Calculated properties

## tetragonal SnSi3 [P-4m2, #115], neutral interstitial Sn (Sn_i), 32-atom cell
r2SCAN results
maximum change in position of a host atom: 2.473 Å

## orthorhombic FrY2F7 [Cmmm, #65], neutral interstitial Y (Y_i), 30-atom cell
HSE06 results
maximum change in position of a host atom: 0.544 Å